[r2SCAN with HSE06 band edges] NiSi₂ in contact with Si(001), with segregated Li (remark: this method failed its lab check): electron barrier = 0.09 eV, hole barrier = 1.03 eV